Relaxed structures from a DFT study of the reaction I2* → 2 I* on Ni/Si-terminated NiSi(111) precovered with 13.0 O per nm²

They can include metastable forms and reference structures, such as a clean host or a free molecule. Learned potentials proposed many of the starting structures, and made any amorphous part.

A slab (Ni42O15Si48), relaxed in rev-vdW-DF2 with the first 51 atoms held:
105
Lattice="12.2077 0 0 -3.6401 9.4845 0 0 0 27.5" pbc="T T F"
Si 10.925 0.632 6
Si 5.643 3.794 6
Si 0.36 6.955 6
Ni 10.224 2.833 6.214
Ni 4.942 5.995 6.214
Ni -0.341 9.156 6.214
Si 5.426 0.475 6.349
Si 0.144 3.637 6.349
Si 7.069 6.798 6.349
Si 1.746 1.488 6.425
Si 8.671 4.65 6.425
Si 3.389 7.811 6.425
Ni 3.874 2.291 6.56
Ni -1.409 5.453 6.56
Ni 5.516 8.614 6.56
Si 8.455 1.331 6.774
Si 3.172 4.492 6.774
Si -2.11 7.654 6.774
Ni 6.365 2.25 7.511
Ni 1.083 5.412 7.511
Ni 8.008 8.573 7.511
Ni -0.119 1.743 7.78
Ni 6.806 4.905 7.78
Ni 1.523 8.066 7.78
Si 9.998 2.662 8.517
Si 4.716 5.824 8.517
Si -0.567 8.985 8.517
Ni 2.372 1.702 8.731
Ni 9.297 4.863 8.731
Ni 4.015 8.025 8.731
Si 6.102 0.357 8.942
Si 4.499 2.505 8.866
Si 0.82 3.518 8.942
Si -0.783 5.667 8.866
Si 7.745 6.68 8.942
Si 6.142 8.828 8.866
Ni 8.229 1.16 9.077
Ni 2.947 4.321 9.077
Ni -2.336 7.483 9.077
Si 0.603 0.2 9.291
Si 7.528 3.361 9.291
Si 2.246 6.522 9.291
Ni 10.721 1.119 10.028
Ni 5.438 4.28 10.028
Ni 0.156 7.441 10.028
Ni 4.236 0.612 10.296
Ni -1.046 3.773 10.296
Ni 5.879 6.934 10.296
Si 2.147 1.531 11.033
Si 9.072 4.692 11.033
Si 3.789 7.854 11.033
Ni 6.728 0.545 11.233
Ni 1.44 3.69 11.162
Si 5.24 2.358 11.305
Si 3.621 4.626 11.395
Si -0.05 5.484 11.352
Si 8.871 1.428 11.498
Ni 7.37 3.181 11.531
Si -1.742 7.666 11.488
Si 6.801 8.662 11.487
Ni 2.062 6.276 11.647
Ni 8.303 6.872 11.564
Ni -3.246 9.423 11.634
Si -0.504 2.291 11.752
Si 6.634 5.429 11.873
Si 1.324 8.638 11.886
Ni 4.623 6.35 12.474
Ni 2.838 0.072 12.586
Ni 9.835 3.159 12.64
Ni -1.867 5.57 12.651
Ni 4.902 9.013 12.733
Ni 3.266 2.859 12.828
Ni 0.001 7.134 12.836
Ni 5.42 3.915 12.914
Ni 10.754 0.828 13.107
Ni 1.113 1.953 13.093
Ni 5.085 1.201 13.213
Si 1.668 4.479 13.316
Si 8.116 6.761 13.912
Si 3 9.259 13.878
Si -2.744 9.349 13.987
O 0.534 4.057 14.441
Si 7.037 3.936 14.541
Si -1.154 4.187 14.544
Si 3.844 6.626 14.595
O -2.683 7.676 14.591
O 2.593 7.773 14.612
Ni 0.682 8.899 14.552
Si 3.078 1.295 14.714
O 7.926 5.336 14.719
O 7.205 7.899 14.676
Si 9.502 1.985 14.807
Si -1.082 6.947 14.815
Si 5.714 8.575 14.781
O 7.987 2.651 14.937
Si 4.262 3.778 14.973
O 1.57 0.72 15.274
O 3.39 5.181 15.296
O -1.423 5.512 15.515
O 9.463 0.524 15.612
O 10.592 2.954 15.562
O 5.783 3.959 15.64
O 4.901 7.401 15.615
O 3.514 2.516 15.76
O -0.239 7.897 15.787
